First-principles data

Calculations on an N dangling bond (backed by two Si and one Ga) near the interface of Si3N4 on the polar faces of GaN (1.5 Å into the amorphous Si3N4 from interface 1, the Ga face, (0001), of GaN against Si3N4, total charge 0, reaction: N-H → bare N + H on a nearby anion) with HSE06 (remark: one path at one site in one model; not checked against measurements) yield a forward barrier height of 0.41 eV, an ETS − EFS of 0.29 eV and a reaction energy of 0.12 eV.
Calculations on a regular O atom near the interface of amorphous HfO2 on amorphous In2O3 (0.6 Å into the amorphous In2O3 from interface 1, total charge +1, reaction: O-H → H on another O, sought towards the channel's middle) with HSE06 (remark: one path at one site in one model; not checked against measurements) yield a forward barrier height of 0.52 eV, an ETS − EFS of 0.55 eV and a reaction energy of -0.04 eV.
Calculations on oxygen vacancy near the a-HfO2/a-In3GaZn2O8 interface (0.1 Å into the amorphous HfO2 from interface 1, total charge +1, reaction: H in the O vacancy → the vacancy + H on a nearby anion) with r2SCAN (remark: one path at one site in one model; not checked against measurements) yield a forward barrier height of 1.40 eV.
Calculations on a Si dangling bond bonded to two O atoms and one Si atom near the interface between SiO2 and Si(001) in model 2 (0.9 Å into the amorphous SiO2 from interface 1, total charge 0, reaction: Si-H → bare Si + H on a nearby anion) with HISS (remark: one path at one site in one model; a route with other bond changes is lower; the same calculation in HSE06 missed its lab check) yield a forward barrier height of 3.88 eV and an ETS − EFS of 1.12 eV.
With HSE06, we obtain for an As dangling bond (backed by two Ga and one Al) near the interface of Al2O3 on As-terminated GaAs(001) (1.0 Å into the GaAs from interface 2, the lower As-terminated (001) face of GaAs against Al2O3, total charge 0, reaction: As• + H2O → As-OH + H) (remark: one path at one site in one model; the released atom ends up bonded, not free; an end point may not be fully relaxed; more than one step, with one saddle converged; the path dips below its start; the reactants have a lower arrangement; not checked against measurements) a forward barrier height of 1.13 eV.
With HISS, we obtain for a C dangling bond (backed by three Si) near the interface of SiO2 on the polar faces of 4H-SiC (0.8 Å into the 4H-SiC from interface 2, the C face, (000-1), of 4H-SiC against SiO2, total charge 0, reaction: C• + H2 → C-H + H) (remark: one path at one site in one model; the H2 is bound to the site; the released atom ends up bonded, not free; a doubtful saddle; no saddle lies above both ends; the same calculation in HSE06 missed its lab check) a forward barrier height of 0.00 eV and an ETS − EFS of 1.10 eV.
With RPBE, we obtain for an N dangling bond (backed by two Si) near the interface of Si3N4 on Si(001) (0.5 Å into the amorphous Si3N4 from interface 2, total charge 0, reaction: N• + H2 → N-H + H) (remark: one path at one site in one model; the released atom ends up bonded, not free; a carrier stays in the bands, so the reacting atoms have another charge; not checked against measurements) a forward barrier height of 0.29 eV, an ETS − EFS of 1.50 eV and a reaction energy of -1.22 eV.
With r2SCAN, we obtain for near-interface trivalent silicon (two Si back bonds, one O back bond), HfO2/SiO2 bilayer on Si(001) (0.6 Å into the Si from interface 1, the upper (001) face of Si against SiO2, total charge 0, reaction: Si-H + HCl → Si-Cl + H2) (remark: one path at one site in one model; not checked against measurements) a forward barrier height of 2.61 eV.
Calculations on a N3≡Ga• dangling bond near the SiO2/GaN polar-face interfaces (0.7 Å into the GaN from interface 1, the Ga face, (0001), of GaN against SiO2, total charge +1, reaction: Ga-H + H on an anion → bare Ga + H2) with r2SCAN (remark: one path at one site in one model; not checked against measurements) yield a forward barrier height of 0.33 eV, an ETS − EFS of 0.13 eV and a reaction energy of 0.20 eV.
Calculations on a regular O atom near the interface of amorphous Al2O3 on amorphous In3GaZn2O8 (3.2 Å into the amorphous Al2O3 from interface 2, total charge +1, reaction: O-H → H on another O, sought towards the channel's middle) with HSE06 (remark: one path at one site in one model; the bonds that change differ from those named; not checked against measurements) yield a forward barrier height of 1.07 eV.
With HISS, we obtain for an O vacancy near the interface of amorphous SiO2 on amorphous InGaZnO4 (1.6 Å into the amorphous SiO2 from interface 1, total charge +1, reaction: H in the O vacancy → the vacancy + H on a nearby anion) (remark: one path at one site in one model; may include a change elsewhere in the stack; not checked against measurements) a forward barrier height of 2.26 eV, an ETS − EFS of 2.41 eV and a reaction energy of -0.15 eV.
With HSE06+D3(BJ), we obtain for near-interface V_O, amorphous SiO2 on 1L MoS2 (2.5 Å into the amorphous SiO2 from interface 1, total charge 0, reaction: Si-Si + H2O → Si-OH + H-Si) (remark: one path at one site in one model; the reactants have a lower arrangement; not checked against measurements) a forward barrier height of 1.05 eV and a reaction energy of -2.26 eV.
With HISS, we obtain for a Si dangling bond (backed by three O) near the interface of nitrided SiO2 on Si0.75Ge0.25(110) strained to Si (6.1 Å into the amorphous SiO2 from interface 1, total charge 0, reaction: Si• + H2 → Si-H + H) (remark: one path at one site in one model; the same calculation in HSE06 missed its lab check) a forward barrier height of 0.47 eV, an ETS − EFS of 0.21 eV and a reaction energy of 0.25 eV.
Calculations on a near-interface Si dangling bond backed by three Si, Si2N2O on Si(001) (1.0 Å into the Si from interface 2, total charge -1, reaction: Si-H → H in one of that atom's back bonds) with HISS (remark: one path at one site in one model; a carrier stays in the bands, so the reacting atoms have another charge; the same calculation in HSE06 missed its lab check) yield a forward barrier height of 1.85 eV, an ETS − EFS of 0.33 eV and a reaction energy of 1.52 eV.
Calculations on a Si dangling bond (backed by one Ge, one O and one Si) near the interface of HfO2/SiO2 on Si0.75Ge0.25(001) strained to Si (0.6 Å into the Si0.75Ge0.25 from interface 1, the upper (001) face of Si0.75Ge0.25 against SiO2, total charge 0, reaction: Si-H + H′2 → Si-H′ + HH′) with RPBE (remark: one path at one site in one model; more than one step, with one saddle converged; the same calculation in HSE06 missed its lab check) yield a forward barrier height of 1.73 eV and an ETS − EFS of 2.02 eV.
With LC-ωPBE, we obtain for a Si dangling bond (backed by three N) near the interface of Si3N4 on the polar faces of Al0.25Ga0.75N (1.0 Å into the amorphous Si3N4 from interface 2, the N face, (000-1), of Al0.25Ga0.75N against Si3N4, total charge 0, reaction: among the atoms of Si• + HCl, a step that breaks N-Si and Si-H and forms N-H and Si-Cl) (remark: one path at one site in one model; a more direct path may be much lower; the dangling bond's spin starts on another atom; not checked against measurements) a forward barrier height of 1.03 eV.